At the r2SCAN level, monoclinic Pd8SnAs2 [#12] shows a C_abs/V of a small sphere in water (400–700 nm) of 20 μm²/μm³ and a C_abs/V of a small sphere in water (700–1350 nm) of 5.3 μm²/μm³.
According to r2SCAN, orthorhombic LaPd6Au5 [#71] has a C_abs/V of a small sphere in water (400–700 nm) of 16 μm²/μm³ and a C_abs/V of a small sphere in water (700–1350 nm) of 5.6 μm²/μm³.
At the r2SCAN level, tetragonal ScRu5Ga4 [#123] shows a C_abs/V of a small sphere in water (400–700 nm) of 16 μm²/μm³ and a C_abs/V of a small sphere in water (700–1350 nm) of 8.8 μm²/μm³.
According to r2SCAN, monoclinic Mg4Pt2In5 [#10] has a C_abs/V of a small sphere in water (400–700 nm) of 11 μm²/μm³ and a C_abs/V of a small sphere in water (700–1350 nm) of 2.0 μm²/μm³.